DFT results

formula & system & method & remark & activation energy of the defect's diffusivity (charge +2, 100 to 400 °C) [eV] & log10 of the diffusivity's Arrhenius prefactor in cm²/s (charge +2, 100 to 400 °C) \\
\hline
an O vacancy in amorphous InGaZnO4 (cooled at 3 K/ps) & 168-atom sample no. 5 & r²SCAN + transition-state theory & a learned potential made the glass; not checked against measurements & 1.62 & -0.8 \\